Simulation summary

rhombohedral Sc3GaO6 (R-3) by strained cells' levels (r2SCAN, without spin-orbit coupling) -> electrons' deformation potential 1.6 eV
monoclinic RbIn5S8 (C2/m) by strained cells' levels (r2SCAN, without spin-orbit coupling) -> electrons' deformation potential 4.1 eV
BeIn2O4 (Pnma) by strained cells' levels (r2SCAN, without spin-orbit coupling) -> electrons' deformation potential 5.5 eV
rhombohedral GaAlSb2 (R3m) by strained cells' levels (r2SCAN, without spin-orbit coupling) -> electrons' deformation potential 5.2 eV
orthorhombic MgZnSe2 (Pmn2_1) by strained cells' levels (r2SCAN, without spin-orbit coupling) -> electrons' deformation potential 4.5 eV
monoclinic Cu2ZnGeTeS3 (Cm) by strained cells' levels (r2SCAN, without spin-orbit coupling) -> electrons' deformation potential 5.6 eV
orthorhombic CaB2C6 (Fmm2) by strained cells' levels (r2SCAN, without spin-orbit coupling) -> electrons' deformation potential 3.7 eV
tetragonal Ag2MgGeTe4 (I-4), temperature: 900, bands: hse06, carriers: electrons, doping: 19 by strained cells' levels (r2SCAN, without spin-orbit coupling) -> electrons' deformation potential 3.2 eV
tetragonal Mg2PbGeP4 (I-4) by strained cells' levels (r2SCAN, without spin-orbit coupling) -> electrons' deformation potential 1.1 eV
orthorhombic Hf2N2S (Immm) by strained cells' levels (r2SCAN, without spin-orbit coupling) -> electrons' deformation potential 3.7 eV
tetragonal CuAlTe2 (copper aluminum telluride) (I-42d) by strained cells' levels (r2SCAN, without spin-orbit coupling) -> electrons' deformation potential 5.4 eV
ScRhTe (F-43m) by strained cells' levels (r2SCAN, without spin-orbit coupling) -> electrons' deformation potential 2.1 eV
La3Cu3Bi4 (I-43d) by strained cells' levels (r2SCAN, without spin-orbit coupling) -> electrons' deformation potential 1.0 eV
cubic Ga8SbAs7 (F-43m) by strained cells' levels (r2SCAN, without spin-orbit coupling) -> electrons' deformation potential 7.6 eV
Ca2W3O8 (Cm) by strained cells' levels (r2SCAN, without spin-orbit coupling) -> electrons' deformation potential 0.8 eV
orthorhombic Cu2CdSiTe2Se2 (Fmm2) by strained cells' levels (r2SCAN, without spin-orbit coupling) -> electrons' deformation potential 4.6 eV
rhombohedral CdAlSbS (R3m) by strained cells' levels (r2SCAN, without spin-orbit coupling) -> electrons' deformation potential 2.6 eV
mercury indium sulfide thiospinel by strained cells' levels (r2SCAN, without spin-orbit coupling) -> electrons' deformation potential 6.6 eV
monoclinic Cu2CdSiSe3S (Cm) by strained cells' levels (r2SCAN, without spin-orbit coupling) -> electrons' deformation potential 5.9 eV
Al2Te2Se (Imm2) by strained cells' levels (r2SCAN, without spin-orbit coupling) -> electrons' deformation potential 2.6 eV
orthorhombic Mg2ZnO3 (Immm), temperature: 300, bands: hse06, carriers: electrons, doping: 19 by strained cells' levels (r2SCAN, without spin-orbit coupling) -> electrons' deformation potential 7.2 eV
orthorhombic MgCdSeS (Pna2_1), temperature: 600, bands: hse06, carriers: electrons, doping: 19 by strained cells' levels (r2SCAN, without spin-orbit coupling) -> electrons' deformation potential 3.4 eV
tetragonal MgHgZn2Se4 (I-42m) by strained cells' levels (r2SCAN, without spin-orbit coupling) -> electrons' deformation potential 4.8 eV
La2GaN3 (C2/c) by strained cells' levels (r2SCAN, without spin-orbit coupling) -> electrons' deformation potential 1.8 eV